Simulation summary

- Cd1 Mg1 Te4 Zn2 (I-4, No. 82): HISS calculated smallest valence-to-conduction band gap at the same k-point 2.611 eV